Within PW6B95-D3(BJ)//ωB97X-D3(BJ), the prereactive complex in the gas-phase abstraction reaction of RuCl4 with CH3 forming RuCl3 and CH3Cl (multiplicity: doublet) (remark: not checked against measurements; a ground state's spin is unsure) is found to have an enthalpy at 298 K relative to the separated reactants of -101.4 kJ/mol.
Within PBE0-D3(BJ)//ωB97X-D3(BJ), an intermediate of the gas-phase ligand exchange PtH(CH3)2Cp + AlH3 → PtH2(CH3)Cp + AlH2(CH3) (total spin 0, having both the existing and the new bonds) (remark: not checked against measurements) is found to have an enthalpy at 298 K relative to the separated reactants of -39.4 kJ/mol.
the reactant complex of the gas-phase addition MoO2(acac)2 + SiH2Cl2 → MoO(SiH2ClO)(acac)2Cl (singlet; acac: acetylacetonate) was studied in PW6B95-D3(BJ)//ωB97X-D3(BJ) (remark: not checked against measurements), where its enthalpy at 298 K relative to the separated reactants equals -28.9 kJ/mol.
the precursor complex for the gas-phase SiH(CH3)3 + GeH2 → CH3Si(CH3)2GeH3 insertion (2S+1 = 1) was studied in PBE0-D3(BJ)//ωB97X-D3(BJ) (remark: not checked against measurements), where its enthalpy at 298 K relative to the separated reactants equals -66.0 kJ/mol.
the reactant complex of the gas-phase abstraction Cu(Me-amd) + H → Cu(CH3NC(CH3)NCH2) + H2 (doublet; Me-amd: N,N'-dimethylacetamidinate) was studied in PBE0-D3(BJ)//ωB97X-D3(BJ) (remark: not checked against measurements), where its enthalpy at 298 K relative to the separated reactants equals -191.2 kJ/mol.
Within PBE0-D3(BJ)//ωB97X-D3(BJ), the reactant complex of the gas-phase oxidative addition Rh(MeCp) + CH4 → RhH(MeCp)(CH3) (spin multiplicity 3) (remark: not checked against measurements) is found to have an enthalpy at 298 K relative to the separated reactants of -44.2 kJ/mol.
the pre-reaction complex of the gas-phase protolysis HfCl4 + HN(CH3)2 → Hf(N(CH3)2)Cl3 + HCl (2S+1 = 1) was studied in PBE0-D3(BJ)//ωB97X-D3(BJ) (remark: not checked against measurements), where its enthalpy at 298 K relative to the separated reactants equals -106.6 kJ/mol.
the entrance-channel complex of the gas-phase TaCl5 + CH3SH → Ta(CH3S)Cl4 + HCl protolysis (2S+1 = 1) was studied in ωB97M-V//ωB97X-D3(BJ) (remark: not checked against measurements), where its enthalpy at 298 K relative to the separated reactants equals -72.8 kJ/mol.
the reactant complex of the gas-phase ligand exchange Co(tmeda)Cl2 + AlH(CH3)2 → CoH(tmeda)Cl + Al(CH3)2Cl (quartet; tmeda: tetramethylethylenediamine) was studied in ωB97M-V//ωB97X-D3(BJ) (remark: not checked against measurements), where its enthalpy at 298 K relative to the separated reactants equals -90.3 kJ/mol.
the pre-reaction complex of the gas-phase ligand exchange PtCl2(CO)2 + Ga(CH3)3 → Pt(CH3)Cl(CO)2 + Ga(CH3)2Cl (2S+1 = 1) was studied in PBE0-D3(BJ)//ωB97X-D3(BJ) (remark: not checked against measurements), where its enthalpy at 298 K relative to the separated reactants equals -30.9 kJ/mol.
an intermediate structure in the gas-phase conversion of RhCl(CO) and SiHCl3 into RhH(SiCl3)Cl(CO) by oxidative addition (spin triplet, original bonds retained alongside the new ones) was studied in ωB97M-V//ωB97X-D3(BJ) (remark: not checked against measurements), where its enthalpy at 298 K relative to the separated reactants equals -31.6 kJ/mol.
Within PW6B95-D3(BJ)//ωB97X-D3(BJ), the reactant complex of the gas-phase oxidative addition NbCp(CO)3 + SiH2Cl2 → NbH(SiHCl2)Cp(CO)3 (2S+1 = 1) (remark: not checked against measurements) is found to have an enthalpy at 298 K relative to the separated reactants of -63.8 kJ/mol.